[r2SCAN meta-GGA] Bi2O2Se (bismuth oxyselenide) (I4/mmm, no. 139), (001) slab, anti-ThCr2Si2-type structure, 18.4 Å slab, with a stepped cut in a cell of 3.89 × 7.79 Å, for the Bi atom 1.41 Å below the outermost atom (remark: the clean faces are a reconstruction, which may need heat to form; may depend on the slab's thickness): partial charge from Bader analysis = 1.53 e, shortest Bi-O interatomic distance = 2.214 angstrom
[r2SCAN meta-GGA] MoP (molybdenum phosphide) (P-6m2, no. 187), (0001) slab, WC-type structure, 15.9 Å slab, cut between atomic planes 1.59 Å apart, with P outermost on one side and Mo on the other, reconstructed in a cell of 6.47 × 6.47 Å at 60°, on the side cut with Mo outermost, for the Mo atom 0.83 Å below the outermost atom: partial charge from Bader analysis = 0.72 e, shortest Mo-P interatomic distance = 2.32 angstrom
[r2SCAN meta-GGA] Ti2N (dititanium nitride) (P4_2/mnm, no. 136), (100) slab, anti-rutile-type structure, 19.7 Å slab, with a stepped cut in a cell of 3.02 × 9.87 Å, on one of the slab's two faces, for the Ti atom 1.67 Å below the outermost atom (remark: r2SCAN probably overstates the clean faces' magnetism): partial charge from Bader analysis = 0.77 e, shortest Ti-N interatomic distance = 1.98 angstrom, atomic moment μ_at = 0.32 μB